Calculated properties

one platinum atom incorporated on the silicon sublattice of Ti5Si3 at 2.6 Å below the Si/Ti-terminated (0001) face; rev-vdW-DF2; z(Pt) − z(top atoms of clean surface): -2.54 Å; distance of Pt from the ideal lattice position: 0.09 Å; distance from the platinum atom to its nearest titanium neighbor: 2.53 Å; distance from the platinum atom to its nearest silicon neighbor: 2.81 Å; q_Bader(Pt): -2.02 e; maximum host-atom displacement: 0.18 Å